First-principles data

When a Ga atom (bonded to 4 O at 1.81 to 1.86 Å) in amorphous In-Ga-Zn oxide (In:Ga:Zn = 2:1:2) (defect-free, quenched sample 3) is calculated with LAK on r²SCAN geometries (remark: such values missed their lab check; a learned potential made the glass), the C_Q (e²qQ/h) of ⁷¹Ga is -12.4 MHz. When a Ga atom (bonded to 4 O; to 5 O without the defect; 3.60 Å from the defect) at interstitial H (charge -1; as a hydroxyl; nearest metals Ga at 2.4 Å, In at 2.4 Å, Zn at 2.6 Å, In at 2.8 Å and In at 3.1 Å) in In-Ga-Zn oxide (amorphous, 10:1:1 metal atomic ratio) is calculated with HSE06 on r²SCAN geometries (remark: such values missed their lab check; a learned potential made the glass; metals trap two of the electrons, and in HSE06 such forms are almost never as stable as charge +1; includes a lasting rearrangement of the glass), the C_Q (e²qQ/h) of ⁷¹Ga is 23.1 MHz. We ran DFT-r2SCAN on a Ga atom (bonded to 4 O; 3.91 Å from the defect) at an O vacancy (charge +2; the missing O was bonded to 3 In and 1 Ga; nearest metals In at 2.1 Å, Ga at 2.3 Å, In at 2.5 Å, In at 3.0 Å and Ga at 3.3 Å) in amorphous InGaZnO4 (a-InGaZnO4) (remark: such values missed their lab check; a learned potential made the glass; includes a lasting rearrangement of the glass) and found that its C_Q (e²qQ/h) of ⁷¹Ga is 19.2 MHz and its quadrupole asymmetry parameter η is 0.43. When a Ga atom (bonded to 5 O; 3.20 Å from the defect) at interstitial H (charge -1; as H on metal; nearest metals Ga at 1.5 Å, Ga at 1.8 Å, Ga at 3.0 Å, Ga at 3.1 Å and Ga at 3.2 Å) in Ga-Zn-O in the amorphous phase (Ga:Zn at. ratio 5:1) is calculated with HSE06 on r²SCAN geometries (remark: such values missed their lab check; a learned potential made the glass; usually not the lowest form at this charge), the C_Q (e²qQ/h) of ⁷¹Ga is 16.8 MHz. We ran HSE06 on r²SCAN geometries on a Ga atom (bonded to 6 O; 3.67 Å from the defect) at an O vacancy holding one H (charge -1; as H on metal; the missing O was bonded to 1 In, 1 Ga and 2 Zn; nearest metals Zn at 1.9 Å, Zn at 1.9 Å, In at 2.5 Å, Ga at 2.9 Å and In at 3.4 Å) in In-Ga-Zn oxide (amorphous, 1:1:2 metal atomic ratio) (remark: such values missed their lab check; a learned potential made the glass; it may ionize in a larger cell; metals trap two of the electrons, and in HSE06 such forms are almost never as stable as charge +1; includes a lasting rearrangement of the glass) and found that its C_Q (e²qQ/h) of ⁷¹Ga is 18.6 MHz. We ran r²SCAN with semicore states on a Ga atom (bonded to 4 O at 1.81 to 1.89 Å) in In-Ga-Zn oxide (amorphous, 2:2:1 metal atomic ratio) (quenched structure 5, no defects) (remark: such values missed their lab check; a learned potential made the glass) and found that its C_Q (e²qQ/h) of ⁷¹Ga is 7.2 MHz. We ran HSE06 on r²SCAN geometries on a Ga atom (bonded to 5 O at 1.84 to 2.14 Å) in In-Ga-Zn oxide (amorphous, 1:2:1 metal atomic ratio) (quenched structure 1, no defects) (remark: such values missed their lab check; a learned potential made the glass) and found that its C_Q (e²qQ/h) of ⁷¹Ga is 15.6 MHz. When a Ga atom (bonded to 4 O; 2.41 Å from the defect) at interstitial H (charge -1; as H on metal; nearest metals Ga at 1.6 Å, Ga at 2.4 Å, Zn at 2.4 Å, Zn at 2.9 Å and In at 3.2 Å) in In-Ga-Zn oxide (amorphous, 5:1:6 metal atomic ratio) is calculated with HSE06 on r²SCAN geometries (remark: such values missed their lab check; a learned potential made the glass; usually not the lowest form at this charge), the C_Q (e²qQ/h) of ⁷¹Ga is -18.8 MHz. We ran DFT-r2SCAN on a Ga atom (bonded to 4 O at 1.83 to 1.88 Å) (the 2nd highest in coupling of 3 such) in Ga-Zn-O in the amorphous phase (Ga:Zn at. ratio 1:2) (quenched structure 2, no defects) (remark: such values missed their lab check; a learned potential made the glass; the sign means little, as η is near 1) and found that its C_Q (e²qQ/h) of ⁷¹Ga is 13.1 MHz and its quadrupole asymmetry parameter η is 0.95. When a Ga atom (bonded to 4 O; 3.82 Å from the defect) at an O vacancy (charge 0; the missing O was bonded to 2 In and 1 Ga; nearest metals Ga at 1.6 Å, In at 2.2 Å, In at 2.6 Å, Ga at 3.0 Å and In at 3.6 Å) in amorphous In-Ga oxide (In:Ga = 3:1) is calculated with LAK on r²SCAN geometries (remark: such values missed their lab check; a learned potential made the glass; the sign means little, as η is near 1), the C_Q (e²qQ/h) of ⁷¹Ga is -10.9 MHz. We ran LAK on r²SCAN geometries on a Ga atom (bonded to 4 O; 2.69 Å from the defect) at interstitial H (charge +1; as a hydroxyl; nearest metals Ga at 2.4 Å, Ga at 2.5 Å, Ga at 2.6 Å, Ga at 2.6 Å and Ga at 2.7 Å) in amorphous Ga2O3 (a-Ga2O3) (remark: such values missed their lab check; a learned potential made the glass) and found that its C_Q (e²qQ/h) of ⁷¹Ga is 11.5 MHz. We ran HSE06 on r²SCAN geometries on a Ga atom (bonded to 4 O at 1.83 to 1.87 Å) in In-Ga-Zn oxide (amorphous, 4:2:3 metal atomic ratio) (quenched structure 5, no defects) (remark: such values missed their lab check; a learned potential made the glass) and found that its C_Q (e²qQ/h) of ⁷¹Ga is -9.6 MHz.